DFT results

Crystal; Space group; System; Functional; Remark; Result
amorphous oxide of Ga and Zn in the atomic ratio 5:1; -; "Ga atom (neighbours O at 1.84, 1.86, 1.99, 2.01 and 2.11 Å; nearest metal Ga at 2.83 Å; 3.4 Å from the defect) at interstitial H (charge +1; as a hydroxyl; nearest metals Ga at 2.4 Å, Ga at 2.6 Å, Ga at 2.6 Å, Ga at 2.8 Å and Ga at 3.4 Å)"; r²SCAN; "not checked against measurements; a learned potential made the glass; includes a lasting rearrangement of the glass; without the cell's charged background, about 0.2 eV higher per unit of positive charge; with the core hole its sign may differ"; "initial-state Ga 1s binding-energy shift (relative to its element's mean in the defect-free film) 0.06 eV; initial-state Ga 1s binding-energy shift (relative to the same atom without the defect) 0.30 eV"
acac ligand loss from Al(N(CH3)2)2(acac)* to give Al(N(CH3)2)2* and acac* on the Al/Sc termination of Al3Sc(111); -; acac: acetylacetonate; harmonic transition-state theory on optB88-vdW//rev-vdW-DF2; "the same calculation in rev-vdW-DF2 missed its lab check on barriers; DFT didn't follow the whole path"; "log10 of the forward rate constant in s⁻¹ (200 °C) 4.2; log10 of the forward rate constant in s⁻¹ (300 °C) 5.8; log10 of the forward rate constant in s⁻¹ (400 °C) 6.9; log10 of the backward rate constant in s⁻¹ (300 °C, per site at unit coverages) 4.6; log10 of the reaction probability per collision from the gas (300 °C) 0.0"
a parallel bilayer of SnSe2 on ZrSe2 in AbC CaB stacking; -; sites lettered from the bottom, anions in capitals, strained to a common lattice; r2SCAN+rVV10; not checked against measurements; "energy relative to AbC AbC stacking 83.27 meV per unit cell; interlayer spacing between the facing atomic planes 3.756 Å; electrostatic potential step (vacuum above minus below) 108.9 mV"
solution-phase equilibrium CHO2⁻ + [Co(H2O)6]²⁺ ⇌ [Co(CHO2)(H2O)5]⁺ + H2O (solvent: water); -; ligand, in any protonation state: formate; ωB97M-V/C-PCM//B3LYP-D4 with no outer waters; the same calculation in ωB97M-V/SMD missed its lab check; log10 of the binding constant at 25 °C 10.6
alpha-alumina; -; substitutional Ir on the Al site, N↑ − N↓ equivalent to 0 μB at q = 0 and 1 μB at q = -1; HISS; such values missed their lab check; "vertical emission energy if radiative (electron capture at charge 0) 0.50 eV; vertical photoionization energy (electron release from charge -1) 4.36 eV; vertical emission energy if radiative (hole capture at charge -1) 5.09 eV; vertical photoionization energy (hole release from charge 0) 8.95 eV"
cluster of 5 W atoms on Ta(110); -; most stable structure located, not reacted with the substrate; GGA-PBEsol; the same calculation in r2SCAN+rVV10 missed its lab check; "binding energy per atom against isolated adatoms (positive if bound) 0.71 eV; energy to detach one atom as an isolated adatom 0.76 eV; energy per atom relative to the bulk metal 1.20 eV; binding energy per atom against free atoms (positive if bound) 7.95 eV; energy to split into adsorbed clusters of 3 and 2 atoms 1.45 eV"
α-GeSe; Pnma; N on Se's site; DD-RSH-CAM; "a charge may not be stable; this method missed its lab check"; highest stable charge 1 e
Ru (0001), bare; -; "reaction Ru(chd)(CO)3 → C9H7O3Ru* + H* (by C-H scission; Ru(chd)(CO)3 = tricarbonyl(1,3-cyclohexadiene)ruthenium) at a full inhibitor layer of butylphosphonic acid (bound by BuPO3H2 → PC4H10O3* + ½ H2; 5.7 per nm²), A = 1.57 nm² per cell"; rev-vdW-DF2//r2SCAN+rVV10; "not checked against measurements; a surface atom is drawn up, over an unknown barrier; from a constrained structure, not a true saddle; the reference layer relaxed to a lower form"; "transition-state energy (relative to the separated reactants) 6.30 eV; activation barrier (from the adsorbed state) 6.71 eV; shift of the transition-state energy by the inhibitor (inhibited less uninhibited surface, each at its best site) 8.70 eV"